- HfWO4 in #119, at the lattice parameters of HfTiO4: DFT (PBE) density of states within about 0.2 eV of the Fermi level 0.485 states/eV per atom
- L12 Fe3Ni in #221: MACE-MPA-0 (machine-learned potential) bulk modulus 131 GPa